Relaxed structures from a DFT study of interstitial O near the interface of Al2O3 on GaN(0001)

They can include metastable forms and reference structures, such as a clean host or a free molecule. Learned potentials proposed many of the starting structures, and made any amorphous part.

A periodic cell (Al52Ga75H4N75O80, charge +1, net moment 1 μB), relaxed in r2SCAN:
286
Lattice="11.4785 0 0 -0.4415 11.47 0 -0.3313 -0.3754 23.6772" pbc="T T T"
N 7.869 5.502 0.035
N 0.799 10.095 0.033
N 8.747 2.463 0.106
N 2.531 4.008 0.086
N 10.961 4.792 0.12
N 6.971 8.559 0.148
N 6.548 0.178 0.227
N 0.345 1.692 0.187
N 4.757 6.269 0.159
N 1.694 7.066 0.247
N 3.912 9.373 0.188
N 10.054 7.836 0.285
N 9.162 10.892 0.282
Ga 5.168 1.49 0.665
Ga 2.165 2.197 0.701
Ga 7.363 3.742 0.667
Ga 4.321 4.473 0.744
Ga 2.551 10.632 0.74
Ga 8.311 0.738 0.841
Ga 10.483 3.014 0.759
Ga 1.231 5.247 0.796
Ga 9.584 6.008 0.796
Ga 6.564 6.753 0.759
Ga 3.492 7.577 0.808
Ga 0.351 8.361 0.821
Ga 5.679 9.833 0.819
Ga 10.973 11.343 0.79
Ga 8.695 9.086 0.876
N 5.198 1.446 2.656
N 2.127 2.203 2.673
N 10.519 2.973 2.715
N 7.409 3.729 2.671
N 4.321 4.489 2.71
N 1.242 5.263 2.74
N 9.627 6.016 2.748
N 6.546 6.784 2.72
N 2.555 10.624 2.709
N 10.97 11.377 2.735
N 8.307 0.695 2.769
N 3.453 7.563 2.752
N 0.37 8.332 2.759
N 8.744 9.092 2.799
N 5.666 9.857 2.76
Ga 6.526 0.195 3.344
Ga 3.448 0.939 3.332
Ga 5.655 3.216 3.325
Ga 7.856 5.498 3.349
Ga 4.781 6.27 3.341
Ga 0.369 1.699 3.351
Ga 8.745 2.487 3.358
Ga 2.563 3.977 3.353
Ga 10.957 4.749 3.376
Ga 1.684 7.043 3.377
Ga 10.077 7.802 3.377
Ga 6.979 8.562 3.379
Ga 3.885 9.358 3.359
Ga 0.808 10.112 3.389
Ga 9.196 10.886 3.384
N 6.546 0.194 5.293
N 3.445 0.934 5.3
N 0.372 1.688 5.315
N 8.765 2.469 5.318
N 5.661 3.216 5.295
N 2.56 3.977 5.32
N 10.962 4.743 5.335
N 7.868 5.512 5.306
N 4.784 6.278 5.3
N 1.677 7.033 5.33
N 10.09 7.8 5.332
N 7.005 8.571 5.322
N 3.894 9.352 5.327
N 0.801 10.1 5.34
N 9.208 10.878 5.338
Ga 8.315 0.682 5.942
Ga 5.207 1.438 5.941
Ga 7.428 3.732 5.936
Ga 4.335 4.491 5.918
Ga 6.552 6.789 5.935
Ga 3.448 7.542 5.905
Ga 5.696 9.874 5.89
Ga 2.555 10.632 5.944
Ga -0.067 -0.086 5.983
Ga 2.126 2.195 5.972
Ga 10.533 2.958 5.966
Ga 1.242 5.251 5.976
Ga 9.631 6.018 5.95
Ga 0.367 8.315 5.978
Ga 8.777 9.085 5.954
N 5.729 9.889 7.828
N -0.042 -0.1 7.948
N 8.328 0.668 7.899
N 5.195 1.426 7.903
N 2.129 2.182 7.947
N 10.551 2.942 7.933
N 7.437 3.731 7.89
N 4.335 4.502 7.872
N 9.627 6.012 7.907
N 6.558 6.809 7.891
N 3.44 7.545 7.869
N 0.377 8.306 7.944
N 8.809 9.082 7.909
N 2.555 10.613 7.919
N 1.239 5.246 7.956
Ga 3.945 9.346 8.286
Ga 6.556 0.196 8.537
Ga 8.768 2.449 8.516
Ga 5.66 3.218 8.483
Ga 2.593 3.967 8.538
Ga 7.862 5.519 8.541
Ga 4.786 6.293 8.476
Ga 7.028 8.606 8.489
Ga 3.445 0.908 8.595
Ga 0.377 1.663 8.629
Ga 10.92 4.739 8.563
Ga 1.694 7.04 8.562
Ga 10.095 7.773 8.572
Ga 0.808 10.074 8.615
Ga 9.222 10.874 8.556
N 4.328 9.461 10.166
N 5.66 3.224 10.409
N 4.784 6.321 10.409
N 7.091 8.627 10.434
N 6.563 0.279 10.506
N 8.774 2.46 10.454
N 2.62 3.973 10.513
N 10.863 4.727 10.543
N 7.82 5.524 10.506
N 10.104 7.724 10.531
N 9.215 10.883 10.508
N 3.41 0.897 10.58
N 0.374 1.639 10.644
N 1.646 6.967 10.553
N 0.731 10.031 10.593
Ga 7.421 3.71 11.022
Ga 1.189 5.164 11.004
O 3.303 9.178 11.012
Ga 10.492 2.927 11.134
Ga 4.42 4.516 11.057
Ga 6.528 6.856 11.068
Ga 8.851 9.088 11.081
Ga 5.92 9.965 11.131
Ga 8.341 0.708 11.169
Ga 5.185 1.499 11.174
Ga 2.141 2.242 11.248
Ga -0.125 -0.172 11.317
Ga 9.534 6.008 11.278
Ga 3.373 7.258 11.26
Ga 0.339 8.223 11.269
Ga 2.281 10.776 11.395
H 8.395 0.626 12.704
O 1.099 5.062 12.845
O 6.577 7.361 12.827
O 5.289 9.871 12.841
O 4.869 1.932 12.935
O 7.376 3.353 12.851
O 4.855 4.735 12.875
O 9.08 8.969 12.919
O 3.833 7.277 12.997
O 1.852 2.516 13.093
O 10.405 3.01 13.07
O 9.032 6.138 13.129
O -0.24 10.749 13.105
O 0.246 7.891 13.18
O 2.536 10.905 13.217
Al 5.694 3.308 13.664
Al 8.135 7.678 13.667
Al 0.475 3.64 13.81
Al 5.244 8.222 13.829
Al 8.764 2.892 13.874
Al 4.201 10.787 13.936
Al 0.83 6.404 13.964
Al 4 5.804 14.086
Al 10.564 9.23 14.089
Al 1.095 11.238 14.382
Al 2.776 2.534 14.638
O 8.599 1.341 14.757
O -0.322 5.253 14.823
O 2.364 6.181 14.849
Al 9.315 5.738 14.924
O 6.939 8.587 14.856
O 5.47 0.427 15.007
O 3.997 3.879 14.988
O 4.23 9.33 14.964
O 5.085 6.759 15.1
O 9.648 7.636 15.103
O 0.33 0.857 15.167
O 6.553 2.994 15.229
O 8.955 4 15.18
O 9.405 10.248 15.213
O 2.948 0.884 15.313
O 0.691 9.709 15.269
Al 10.073 0.504 15.405
O 1.27 3.221 15.408
Al 6.961 1.167 15.581
O 7.527 5.932 15.626
Al 7.928 9.621 15.948
Al 6.494 7.288 16.15
Al 7.439 4.222 16.29
Al 4.442 0.857 16.5
O 7.225 11.091 16.546
Al -0.198 5.032 16.632
Al 2.343 6.505 16.584
Al 0.559 1.979 16.661
Al 4.037 9.14 16.672
Al 4.34 4.058 16.751
O 10.271 1.401 16.892
O 2.523 8.237 16.866
Al 0.957 9.186 16.924
O 9.693 5.817 16.95
O 0.683 6.451 16.997
Al 9.625 7.609 17.035
O 7.957 8.251 17.084
O 6.105 1.431 17.192
O 3.809 2.445 17.243
O 5.923 4.58 17.385
O 5.303 8.046 17.351
O 10.753 8.928 17.44
O 3.935 10.753 17.434
O -0.101 3.528 17.529
O 3.22 5.267 17.472
O 8.469 3.82 17.775
Al 7.122 0.376 18.072
O 1.487 1.411 18.111
Al 9.533 2.471 18.055
O 1.549 9.899 18.501
Al 9.046 5.366 18.698
O 8.451 1.202 18.78
Al 3.292 2.354 18.946
O 9.694 7.228 18.991
Al 5.061 7.688 19.076
Al 10.253 9.318 19.13
Al 1.511 0.015 19.229
Al 5.888 4.66 19.228
O 5.877 10.798 19.234
O 2.111 3.69 19.341
O 8.658 10.134 19.342
Al 4.061 10.668 19.348
O -0.647 11.034 19.327
Al 0.286 3.469 19.407
Al 2.917 5.333 19.403
O 3.732 8.825 19.414
O 10.534 2.199 19.531
O 10.69 4.963 19.459
O 4.644 6.028 19.464
O 1.676 6.659 19.485
O 3.388 0.638 19.577
Al 9.832 0.505 19.682
O 4.793 3.288 19.66
O 7.535 5.222 19.715
Al 1.932 8.463 19.659
Al -0.195 6.672 19.804
O 6.494 8.107 19.935
Al 7.091 9.707 19.867
O 0.106 8.513 20.073
O 1.574 -0.251 21.144
O 6.727 2.093 21.339
O 0.533 3.624 21.319
O 3.037 5.136 21.314
O 3.963 10.639 21.312
O 9.307 0.631 21.417
O 5.806 4.774 21.524
O 2.033 8.675 21.474
O 3.406 2.296 21.56
Al 5.235 2.944 21.555
O 8.96 3.864 21.582
O 10.787 6.328 21.552
O 7.228 9.772 21.636
Al 3.163 0.474 21.683
Al 7.606 5.139 21.653
O 8.021 6.931 21.725
O 4.826 7.659 21.743
O 10.019 9.273 21.73
Al 0.47 9.611 21.764
Al 8.344 2.14 21.892
Al 2.23 3.644 21.878
Al 10.605 4.53 21.913
Al 6.631 8.078 21.885
Al 4.478 5.906 21.968
Al 3.661 9.02 22.01
Al 9.632 7.532 22.136
Al 8.756 10.483 22.143
H -0.004 1.296 22.842
H 6.254 -0.226 22.883
H 1.359 6.715 22.903
N 5.267 2.871 23.648
N 3.099 0.516 23.654

A periodic cell (Al52Ga75H4N75O80, charge +2), relaxed in r2SCAN:
286
Lattice="11.4785 0 0 -0.4415 11.47 0 -0.3313 -0.3754 23.6772" pbc="T T T"
N 7.869 5.502 0.043
N 0.799 10.094 0.039
N 8.748 2.461 0.115
N 2.531 4.008 0.074
N 10.96 4.789 0.135
N 6.542 0.177 0.227
N 0.339 1.693 0.194
N 4.749 6.27 0.169
N 6.965 8.557 0.152
N 3.906 9.37 0.192
N 1.686 7.07 0.254
N 10.051 7.838 0.294
N 9.16 10.893 0.285
Ga 5.162 1.488 0.666
Ga 2.16 2.2 0.697
Ga 7.362 3.744 0.673
Ga 4.314 4.476 0.749
Ga 2.547 10.634 0.744
Ga 8.302 0.736 0.845
Ga 10.479 3.014 0.774
Ga 1.232 5.251 0.799
Ga 9.581 6.012 0.805
Ga 6.557 6.755 0.771
Ga 3.483 7.579 0.819
Ga 0.346 8.366 0.836
Ga 5.672 9.834 0.821
Ga 10.97 11.343 0.798
Ga 8.687 9.088 0.882
N 5.181 1.461 2.657
N 2.107 2.222 2.671
N 10.498 2.992 2.725
N 7.39 3.748 2.672
N 4.302 4.509 2.712
N 1.226 5.285 2.743
N 6.524 6.804 2.733
N 2.536 10.639 2.715
N 10.95 11.391 2.747
N 8.282 0.708 2.775
N 9.608 6.035 2.756
N 3.431 7.579 2.759
N 0.351 8.351 2.776
N 8.719 9.106 2.809
N 5.645 9.87 2.76
Ga 3.429 0.958 3.327
Ga 0.348 1.718 3.348
Ga 5.634 3.235 3.32
Ga 6.5 0.202 3.353
Ga 8.718 2.503 3.355
Ga 2.543 3.998 3.352
Ga 10.939 4.772 3.377
Ga 7.834 5.518 3.353
Ga 4.757 6.292 3.354
Ga 1.669 7.064 3.391
Ga 10.055 7.822 3.384
Ga 6.95 8.585 3.398
Ga 3.868 9.372 3.364
Ga 0.792 10.131 3.402
Ga 9.17 10.901 3.386
N 6.499 0.205 5.308
N 3.414 0.968 5.294
N 0.332 1.725 5.317
N 8.721 2.498 5.315
N 5.628 3.254 5.285
N 2.525 4.017 5.318
N 10.932 4.784 5.336
N 7.834 5.546 5.311
N 4.743 6.32 5.316
N 10.055 7.835 5.345
N 6.955 8.612 5.348
N 3.861 9.377 5.326
N 9.163 10.906 5.346
N 1.65 7.073 5.351
N 0.774 10.135 5.369
Ga 8.262 0.714 5.936
Ga 5.177 1.48 5.927
Ga 2.095 2.234 5.948
Ga 10.485 3.002 5.947
Ga 7.388 3.767 5.932
Ga 4.302 4.529 5.914
Ga 6.514 6.821 5.943
Ga 2.554 10.662 5.942
Ga 11.362 -0.047 5.957
Ga 1.211 5.292 5.982
Ga 9.594 6.051 5.953
Ga 3.417 7.593 5.953
Ga 0.33 8.341 5.981
Ga 8.732 9.111 5.96
Ga 5.628 9.895 5.951
N 8.251 0.712 7.897
N 5.159 1.491 7.88
N 2.081 2.241 7.92
N 10.48 3.007 7.913
N 7.386 3.776 7.888
N 4.293 4.548 7.864
N 9.584 6.06 7.911
N 6.517 6.846 7.898
N 3.395 7.61 7.919
N 8.752 9.112 7.923
N 5.623 9.913 7.911
N 2.545 10.673 7.918
N 11.357 -0.045 7.955
N 1.194 5.311 7.969
N 0.328 8.365 7.984
Ga 0.788 10.161 8.428
Ga 6.474 0.241 8.546
Ga 0.319 1.75 8.547
Ga 8.704 2.494 8.51
Ga 5.612 3.272 8.488
Ga 2.554 4.026 8.522
Ga 7.818 5.556 8.537
Ga 4.744 6.333 8.483
Ga 6.967 8.64 8.509
Ga 3.865 9.387 8.535
Ga 9.122 10.909 8.523
Ga 3.418 0.988 8.555
Ga 10.881 4.795 8.561
Ga 1.654 7.096 8.608
Ga 10.039 7.81 8.596
N 5.601 3.298 10.422
N 4.744 6.36 10.411
N 6.404 0.291 10.515
N 3.412 1.011 10.516
N 0.294 1.768 10.541
N 8.696 2.495 10.454
N 2.583 4.008 10.486
N 10.85 4.804 10.547
N 7.765 5.544 10.507
N 7.009 8.682 10.45
N 3.892 9.388 10.487
O 1.107 10.381 10.471
N 9.039 10.929 10.486
N 1.66 7.065 10.624
N 10.008 7.715 10.555
Ga 7.348 3.751 11.044
Ga 1.21 5.211 11.026
Ga 6.483 6.891 11.045
Ga 10.405 3.033 11.119
Ga 4.354 4.597 11.065
Ga 3.471 7.618 11.127
Ga 8.786 9.12 11.124
Ga 5.679 9.929 11.064
Ga 11.065 0.15 11.162
Ga 8.154 0.751 11.163
Ga 5.114 1.611 11.19
Ga 2.098 2.249 11.155
Ga 9.458 5.995 11.277
Ga 2.807 10.739 11.251
N 0.135 9.88 11.432
Ga 0.197 7.955 11.482
O 0.06 10.749 12.636
H 8.307 0.655 12.689
O 6.606 7.372 12.813
O 7.281 3.336 12.859
O 4.784 4.788 12.903
O 1.081 4.95 12.852
O 3.896 7.515 12.916
O 5.412 9.966 12.888
O 4.667 2.011 12.98
O 1.827 2.387 12.978
O 10.36 2.953 13.047
O 9.178 8.916 12.961
O 2.669 10.783 13.111
O 9.035 6.097 13.161
O 0.193 7.695 13.351
Al 8.147 7.633 13.656
Al 5.6 3.333 13.768
Al 0.503 3.47 13.777
Al 5.345 8.338 13.822
Al 8.69 2.858 13.88
Al 4.055 6.052 13.922
Al 4.266 10.816 13.973
Al 0.86 6.217 14.055
Al 10.541 8.934 14.314
Al 1.269 11.127 14.338
Al 2.951 2.354 14.389
O 8.629 1.269 14.722
O 2.481 6.108 14.773
O 0.353 0.7 14.863
O -0.298 5.099 14.867
O 7.011 8.568 14.852
O 5.509 0.491 15.006
O 4.14 3.591 15.004
Al 9.334 5.663 14.952
O 4.335 9.382 15.005
O 5.124 6.825 15.056
O 3.016 0.719 15.224
O 6.658 2.944 15.22
O 8.956 3.953 15.184
O 9.653 7.554 15.169
O 0.683 9.601 15.186
O 9.459 10.188 15.219
Al 10.14 0.462 15.305
O 1.421 3.039 15.288
Al 7.017 1.147 15.596
O 7.545 5.895 15.677
Al 7.964 9.6 15.966
Al 6.52 7.272 16.151
Al 7.458 4.17 16.312
Al 4.49 0.836 16.532
Al 2.459 6.481 16.505
O 7.238 11.054 16.536
Al 0.693 1.964 16.578
O 10.406 1.451 16.722
Al 4.334 3.943 16.738
Al -0.136 5.058 16.669
Al 4.104 9.139 16.697
O 0.747 6.547 16.763
O 2.61 8.21 16.791
Al 0.977 9.029 16.879
O 9.741 5.773 16.977
Al 9.601 7.552 17.115
O 7.962 8.235 17.103
O 6.161 1.416 17.211
O 3.829 2.354 17.323
O 5.923 4.496 17.375
O 3.216 5.194 17.426
O 5.338 8.01 17.361
O 10.758 8.872 17.422
O 0.082 3.537 17.491
O 3.991 10.74 17.465
O 8.53 3.76 17.773
O 1.503 1.259 17.98
Al 9.62 2.408 17.967
Al 7.164 0.337 18.073
O 1.551 9.801 18.448
O 8.559 1.133 18.68
Al 9.074 5.288 18.713
O 9.698 7.182 19.001
Al 3.42 2.326 19.052
Al 5.079 7.656 19.085
Al 10.292 9.306 19.119
Al 1.55 -0.051 19.155
Al 5.914 4.632 19.208
O 8.694 10.095 19.346
O 5.924 10.78 19.254
O -0.613 11.002 19.308
Al 0.341 3.449 19.386
O 2.171 3.624 19.36
O 10.744 4.94 19.417
Al 2.93 5.302 19.38
O 4.653 5.987 19.42
O 1.666 6.621 19.416
O 3.748 8.797 19.405
Al 4.108 10.637 19.376
O 10.606 2.167 19.456
O 3.4 0.587 19.582
Al 9.886 0.486 19.679
O 4.874 3.253 19.697
O 7.554 5.184 19.706
Al 1.943 8.426 19.653
Al -0.197 6.646 19.829
O 6.509 8.079 19.944
Al 7.129 9.669 19.872
O 0.114 8.475 20.075
O 1.595 -0.3 21.119
O 0.542 3.613 21.306
O 3.047 5.13 21.294
O 3.981 10.609 21.32
O 9.335 0.627 21.401
O 6.75 2.068 21.354
O 3.419 2.276 21.525
O 5.818 4.774 21.541
O 2.042 8.629 21.469
Al 5.272 2.936 21.589
O 8.978 3.85 21.579
O 10.779 6.298 21.556
O 7.253 9.752 21.638
Al 3.164 0.445 21.675
Al 7.616 5.129 21.664
O 8.029 6.917 21.728
O 4.83 7.638 21.736
O 10.038 9.26 21.74
Al 0.482 9.59 21.769
Al 8.363 2.127 21.907
Al 2.243 3.632 21.863
Al 10.619 4.504 21.937
Al 6.637 8.064 21.895
Al 4.481 5.892 21.985
Al 3.664 8.995 22.018
Al 9.636 7.522 22.145
Al 8.775 10.475 22.144
H -0.017 1.296 22.849
H 6.249 -0.226 22.883
H 1.353 6.726 22.911
N 3.094 0.516 23.647
N 5.265 2.871 23.649

A periodic cell (Al52Ga75H4N75O80, charge +2), relaxed in r2SCAN:
286
Lattice="11.4785 0 0 -0.4415 11.47 0 -0.3313 -0.3754 23.6772" pbc="T T T"
N 7.854 5.495 0.038
N 0.79 10.085 0.036
N 8.733 2.458 0.109
N 2.523 4.002 0.071
N 10.947 4.783 0.116
N 6.956 8.552 0.15
N 6.533 0.171 0.228
N 0.331 1.685 0.185
N 4.745 6.261 0.165
N 1.68 7.058 0.246
N 3.9 9.363 0.187
N 10.038 7.831 0.295
N 9.149 10.89 0.285
Ga 5.153 1.482 0.664
Ga 2.153 2.193 0.687
Ga 7.347 3.736 0.666
Ga 4.305 4.467 0.742
Ga 2.539 10.625 0.734
Ga 8.292 0.733 0.842
Ga 10.469 3.007 0.756
Ga 1.218 5.237 0.784
Ga 9.569 6 0.79
Ga 6.549 6.749 0.765
Ga 3.478 7.571 0.804
Ga 0.338 8.354 0.822
Ga 5.664 9.827 0.819
Ga 10.961 11.335 0.788
Ga 8.675 9.084 0.874
N 5.181 1.437 2.661
N 2.11 2.196 2.663
N 10.498 2.966 2.713
N 7.39 3.722 2.671
N 4.303 4.485 2.709
N 1.225 5.25 2.729
N 9.606 6.003 2.742
N 6.526 6.784 2.728
N 3.438 7.558 2.744
N 2.537 10.617 2.706
N 10.95 11.37 2.736
N 8.281 0.69 2.773
N 0.351 8.321 2.763
N 8.714 9.089 2.798
N 5.645 9.852 2.76
Ga 3.429 0.932 3.329
Ga 0.352 1.695 3.342
Ga 5.637 3.209 3.323
Ga 2.546 3.966 3.349
Ga 7.835 5.491 3.347
Ga 4.761 6.267 3.348
Ga 6.505 0.181 3.361
Ga 8.725 2.48 3.36
Ga 10.94 4.741 3.371
Ga 1.678 7.027 3.364
Ga 10.045 7.792 3.357
Ga 6.952 8.564 3.397
Ga 3.868 9.35 3.357
Ga 0.792 10.104 3.385
Ga 9.172 10.879 3.379
N 6.515 0.174 5.317
N 3.421 0.929 5.297
N 0.347 1.691 5.306
N 8.739 2.461 5.322
N 5.638 3.215 5.289
N 2.539 3.966 5.314
N 10.94 4.738 5.33
N 7.838 5.505 5.301
N 4.755 6.283 5.306
N 1.676 7.012 5.31
N 10.036 7.788 5.305
N 6.961 8.582 5.346
N 3.866 9.345 5.316
N 0.777 10.088 5.343
N 9.174 10.873 5.332
Ga 11.375 -0.079 5.947
Ga 5.183 1.442 5.94
Ga 7.401 3.729 5.937
Ga 4.31 4.494 5.916
Ga 9.599 6.007 5.943
Ga 6.525 6.788 5.94
Ga 3.427 7.558 5.94
Ga 0.327 8.265 5.898
Ga 2.55 10.623 5.94
Ga 8.284 0.676 5.954
Ga 2.1 2.191 5.97
Ga 10.505 2.956 5.97
Ga 1.222 5.241 5.971
Ga 8.742 9.084 5.958
Ga 5.63 9.863 5.954
N 0.321 8.207 7.834
N -0.082 -0.096 7.917
N 8.3 0.66 7.916
N 5.173 1.441 7.892
N 2.095 2.183 7.946
N 10.522 2.936 7.939
N 7.412 3.729 7.888
N 4.311 4.51 7.864
N 1.218 5.231 7.949
N 9.594 5.995 7.896
N 6.538 6.812 7.889
N 3.418 7.573 7.9
N 8.772 9.088 7.92
N 5.624 9.877 7.91
N 2.523 10.616 7.911
Ga 0.747 9.996 8.335
Ga 6.516 0.199 8.542
Ga 8.736 2.451 8.528
Ga 5.635 3.233 8.484
Ga 2.577 3.966 8.536
Ga 7.833 5.517 8.54
Ga 4.767 6.299 8.482
Ga 1.673 7.024 8.547
Ga 6.981 8.611 8.502
Ga 3.856 9.358 8.535
Ga 3.424 0.924 8.58
Ga 0.351 1.659 8.636
Ga 10.902 4.739 8.56
Ga 10.052 7.755 8.551
Ga 9.203 10.874 8.571
N 0.63 9.623 10.267
N 5.651 3.298 10.409
N 4.779 6.349 10.407
N 7.017 8.678 10.438
N 6.513 0.255 10.498
N 3.486 1.019 10.544
N 8.737 2.468 10.47
N 2.618 3.984 10.501
N 10.87 4.778 10.543
N 7.801 5.542 10.506
N 1.706 6.999 10.548
N 10.031 7.717 10.518
N 3.856 9.399 10.493
N 9.263 10.897 10.537
N 0.329 1.729 10.657
O 1.032 10.809 10.728
Ga 1.228 5.187 11.01
Ga 10.443 3.004 11.149
Ga 7.399 3.74 11.053
Ga 4.389 4.583 11.068
Ga 6.513 6.884 11.067
Ga 3.484 7.598 11.102
Ga 8.799 9.115 11.098
Ga 5.686 9.921 11.062
Ga 8.283 0.695 11.166
Ga 5.236 1.588 11.17
Ga 2.147 2.248 11.233
Ga 9.502 6 11.286
Ga 0.271 8.033 11.333
Ga 2.868 10.777 11.354
Ga 11.241 0.067 11.512
H 8.408 0.608 12.7
O 1.093 5.021 12.839
O 6.605 7.404 12.825
O 4.858 1.925 12.936
O 7.324 3.378 12.868
O 4.78 4.779 12.909
O 3.893 7.518 12.893
O 9.11 8.962 12.92
O 5.346 10.006 12.872
O 1.844 2.444 13.067
O 10.383 3.001 13.081
O 9.044 6.132 13.138
O -0.218 10.705 13.092
O 0.237 7.824 13.202
O 2.617 10.85 13.169
Al 8.159 7.681 13.676
Al 5.608 3.314 13.757
Al 0.491 3.591 13.811
Al 5.321 8.376 13.82
Al 8.712 2.912 13.906
Al 4.047 6.067 13.918
Al 0.854 6.348 13.984
Al 4.233 10.888 13.995
Al 10.567 9.197 14.125
Al 1.15 11.167 14.376
Al 2.819 2.419 14.582
O 8.639 1.33 14.746
O -0.287 5.21 14.835
O 2.456 6.178 14.759
Al 9.346 5.738 14.934
O 6.981 8.631 14.851
O 5.525 0.505 15.048
O 4.123 3.597 14.999
O 4.307 9.419 14.998
O 5.106 6.858 15.052
O 9.656 7.638 15.101
O 0.391 0.798 15.181
O 6.662 2.993 15.228
O 8.977 4.022 15.196
O 0.701 9.627 15.234
O 9.433 10.261 15.222
O 3.011 0.763 15.267
Al 10.121 0.518 15.405
O 1.343 3.157 15.372
Al 7.022 1.197 15.621
O 7.542 5.956 15.651
Al 7.953 9.656 15.959
Al 6.511 7.325 16.138
Al 7.459 4.239 16.3
Al 4.491 0.863 16.539
Al 2.443 6.513 16.503
Al -0.142 5.094 16.648
O 7.254 11.115 16.573
Al 0.611 1.998 16.662
Al 4.339 3.979 16.735
Al 4.088 9.172 16.689
O 0.744 6.569 16.816
O 2.606 8.234 16.829
O 10.307 1.487 16.851
Al 0.971 9.065 16.894
O 9.74 5.837 16.959
Al 9.614 7.619 17.041
O 7.965 8.28 17.085
O 6.147 1.467 17.232
O 3.802 2.389 17.293
O 5.917 4.545 17.366
O 3.213 5.223 17.415
O 5.333 8.05 17.358
O 10.754 8.918 17.435
O 0.026 3.591 17.524
O 3.982 10.768 17.474
O 8.496 3.841 17.782
Al 7.134 0.38 18.103
O 1.499 1.399 18.122
Al 9.526 2.471 18.058
O 1.547 9.849 18.468
Al 9.054 5.375 18.709
O 8.481 1.198 18.784
Al 3.301 2.332 18.991
O 9.688 7.228 19.002
Al 5.069 7.679 19.075
Al 10.267 9.324 19.12
Al 1.53 -0.021 19.201
Al 5.887 4.646 19.202
O 5.901 10.797 19.264
O -0.635 11.035 19.308
Al 0.308 3.48 19.394
O 2.135 3.684 19.368
Al 2.915 5.332 19.38
O 4.637 6.013 19.425
O 1.653 6.65 19.433
O 3.741 8.816 19.422
O 8.676 10.132 19.36
Al 4.089 10.657 19.377
O 10.555 2.212 19.507
O 10.697 4.97 19.462
O 3.389 0.606 19.601
Al 9.861 0.512 19.692
O 4.812 3.273 19.67
O 7.526 5.22 19.709
Al 1.935 8.452 19.652
Al -0.208 6.678 19.831
O 6.499 8.096 19.942
Al 7.11 9.691 19.873
O 0.104 8.512 20.083
O 1.576 -0.283 21.136
O 6.722 2.075 21.348
O 0.526 3.625 21.314
O 3.028 5.152 21.304
O 3.972 10.623 21.329
O 9.324 0.635 21.422
O 3.4 2.289 21.545
Al 5.235 2.939 21.547
O 5.797 4.77 21.533
O 2.032 8.644 21.472
O 8.95 3.859 21.579
Al 7.593 5.134 21.645
O 10.779 6.326 21.567
O 7.234 9.761 21.643
Al 3.157 0.459 21.671
O 8.015 6.921 21.732
O 4.824 7.643 21.742
O 10.019 9.266 21.746
Al 0.468 9.591 21.761
Al 8.339 2.134 21.894
Al 2.228 3.647 21.853
Al 10.596 4.522 21.906
Al 6.625 8.069 21.885
Al 4.471 5.898 21.976
Al 3.658 9.002 22.007
Al 9.62 7.531 22.144
Al 8.758 10.481 22.142
H -0.024 1.288 22.84
H 6.237 -0.232 22.884
H 1.345 6.712 22.902
N 3.087 0.509 23.649
N 5.254 2.862 23.649
